{"compound": "hexagonal tantalum diboride (0001) covered by hexagonal hafnium(0001)", "method": "r²SCAN+rVV10", "work of separation per unit area [J m⁻²]": 7.37, "shortest film–substrate distance [Å]": 2.45, "CPD [eV]": -1.58}
{"compound": "tetragonal praseodymium oxyiodide (001) covered by trigonal tellurium(101̄0)", "method": "r²SCAN+rVV10", "work of separation per unit area [J m⁻²]": 0.194, "shortest film–substrate distance [Å]": 3.75, "interfacial dipole energy [eV]": 0.139}
{"compound": "tetragonal dititanium nitride (210) covered by hexagonal tantalum diboride (0001)", "method": "r²SCAN+rVV10", "work of separation per unit area [J m⁻²]": 5.40, "shortest film–substrate distance [Å]": 2.27, "CPD [eV]": 2.20}
{"compound": "cubic niobium monoxide (100) covered by orthorhombic yttrium monosilicide (001)", "method": "r²SCAN+rVV10", "work of separation per unit area [J m⁻²]": 2.52, "shortest film–substrate distance [Å]": 2.42, "CPD [eV]": -0.287}
{"compound": "rhombohedral gallium fluoride (101̄4) covered by tetragonal Nb₅Se₄(100)", "method": "r²SCAN+rVV10", "remark": "this method failed a lab check: work of separation", "work of separation per unit area [J m⁻²]": 0.863}
{"compound": "orthorhombic Ca₃VN₃(100) covered by cubic barium selenide (100)", "method": "r²SCAN+rVV10", "work of separation per unit area [J m⁻²]": 0.731, "shortest film–substrate distance [Å]": 2.74, "interfacial dipole energy [eV]": 0.429}
{"compound": "Im-3m Na(100) on P42/mnm CrO2(100), fit 2", "method": "r²SCAN+rVV10", "work of separation per unit area [J m⁻²]": 2.82, "shortest film–substrate distance [Å]": 2.19, "CPD [eV]": -3.79}
{"compound": "rhombohedral Te₄O₉(0001) covered by hexagonal Ta₅N₆(0001)", "method": "r²SCAN+rVV10", "remark": "this method failed a lab check: work of separation", "work of separation per unit area [J m⁻²]": 2.96}
{"compound": "cubic lanthanum tristannide (110) covered by fcc aluminum(110)", "method": "r²SCAN+rVV10", "work of separation per unit area [J m⁻²]": 1.47, "shortest film–substrate distance [Å]": 2.77, "CPD [eV]": 0.706}
{"compound": "hexagonal holmium(0001) covered by hexagonal hafnium(0001)", "method": "r²SCAN+rVV10", "work of separation per unit area [J m⁻²]": 3.02, "shortest film–substrate distance [Å]": 3.04, "CPD [eV]": 1.28}
{"compound": "P-6m2 MoP(0001) on P21/c MoO2(10-1), fit 2", "method": "r²SCAN+rVV10", "work of separation per unit area [J m⁻²]": 3.49, "shortest film–substrate distance [Å]": 1.93, "CPD [eV]": -0.571}
{"compound": "tetragonal copper gallium diselenide (101) covered by half-Heusler LiAlGe(110)", "method": "r²SCAN+rVV10", "work of separation per unit area [J m⁻²]": 1.07, "shortest film–substrate distance [Å]": 2.32, "interfacial dipole energy [eV]": -0.359}
{"compound": "cubic silicon(100) covered by tetragonal Mo₃B₂(100)", "method": "r²SCAN+rVV10", "remark": "this method failed a lab check: work of separation", "work of separation per unit area [J m⁻²]": 4.07}
{"compound": "F-43m YNiSb(100) on P21/c La2SiO5(010)", "method": "r²SCAN+rVV10", "work of separation per unit area [J m⁻²]": 0.901, "shortest film–substrate distance [Å]": 1.91, "interfacial dipole energy [eV]": 0.898}
{"compound": "Rh(001) on CaZrO3(001) (orthorhombic perovskite structure)", "method": "r²SCAN+rVV10", "remark": "this method failed a lab check: a work of adhesion's change between two substrates", "interface separation energy [J m⁻²]": 1.70, "metal–substrate work of adhesion W_a (not exceeding 2σ_metal) [J m⁻²]": 1.70, "contact angle θ [deg]": 117}
{"compound": "Fm-3m MgO(100) on F-43m CdTe(100)", "method": "r²SCAN+rVV10", "work of separation per unit area [J m⁻²]": 0.424, "shortest film–substrate distance [Å]": 2.40, "interfacial dipole energy [eV]": -1.16}
{"compound": "tetragonal barium peroxide (001) covered by zinc-blende zinc telluride (100)", "method": "r²SCAN+rVV10", "work of separation per unit area [J m⁻²]": 0.436, "shortest film–substrate distance [Å]": 2.11, "interfacial dipole energy [eV]": 1.53}
{"compound": "rhombohedral alumina(0001) covered by tetragonal Sr₄As₂O(101)", "method": "r²SCAN+rVV10", "work of separation per unit area [J m⁻²]": 2.20, "shortest film–substrate distance [Å]": 1.76, "interfacial dipole energy [eV]": -2.39}
{"compound": "zinc-blende aluminum antimonide (110) covered by CsCl-type PrCd(110)", "method": "r²SCAN+rVV10", "remark": "this method failed a lab check: work of separation", "work of separation per unit area [J m⁻²]": 1.54}
{"compound": "cubic magnesium stannide (110) covered by cubic strontium telluride (100)", "method": "r²SCAN+rVV10", "work of separation per unit area [J m⁻²]": 0.688, "shortest film–substrate distance [Å]": 3.10, "interfacial dipole energy [eV]": -1.35}
{"compound": "rhombohedral Bi₂Te₂Se(0001) covered by silica(100) (P4₃2₁2)", "method": "r²SCAN+rVV10", "work of separation per unit area [J m⁻²]": 0.867, "shortest film–substrate distance [Å]": 2.16, "interfacial dipole energy [eV]": 1.37}
{"compound": "tetragonal copper gallium telluride (110) covered by cubic lanthanum monosulfide (100)", "method": "r²SCAN+rVV10", "remark": "this method failed a lab check: work of separation", "work of separation per unit area [J m⁻²]": 1.10}
{"compound": "orthorhombic molybdenum trioxide (100) covered by cubic cadmium selenide (100)", "method": "r²SCAN+rVV10", "work of separation per unit area [J m⁻²]": 0.219, "shortest film–substrate distance [Å]": 2.64, "interfacial dipole energy [eV]": -0.962}
{"compound": "rhombohedral alumina(0001) covered by trigonal platinum diselenide (0001)", "method": "r²SCAN+rVV10", "remark": "this method failed a lab check: work of separation", "work of separation per unit area [J m⁻²]": 0.470}